Calculated properties

DFT-r2SCAN run on RbPt₂S₃ (R-3m), T = 600 K finished: lattice contribution to the thermal conductivity parallel to a = 1.7 W/m-K, lattice thermal conductivity κ_l in the b direction = 1.7 W/m-K, lattice thermal conductivity along the c axis = 0.29 W/m-K
DFT-r2SCAN run on wolframite-type ScTaO4 (P2/c) finished: 1D u_rms(Sc) at 298 K = 0.068 Å, 1D u_rms(Ta) at 298 K = 0.058 Å, 1D u_rms(O) at 298 K = 0.075 Å
r²SCAN+rVV10 run on SrCaTeSe (R3m) finished: F_vib including zero-point energy at 50 K = 22 meV per atom, F_vib including zero-point energy at 100 K = 17 meV per atom, F_vib including zero-point energy at 200 K = -8 meV per atom, F_vib including zero-point energy at 298 K = -44 meV per atom, F_vib including zero-point energy at 600 K = -199 meV per atom, F_vib including zero-point energy at 1000 K = -465 meV per atom
DFT-r2SCAN run on α-zinc phosphide finished: F_vib including zero-point energy at 50 K = 33 meV per atom, F_vib including zero-point energy at 100 K = 29 meV per atom, F_vib including zero-point energy at 200 K = 8 meV per atom, F_vib including zero-point energy at 298 K = -23 meV per atom, F_vib including zero-point energy at 600 K = -159 meV per atom, F_vib including zero-point energy at 1000 K = -399 meV per atom